Computed values

RaRhCuH6 [C2/m] by r2SCAN -> density ρ 5.82 g/cm3, E_compound − E_competing phases -13 meV/atom, cohesive energy per atom 3.12 eV/atom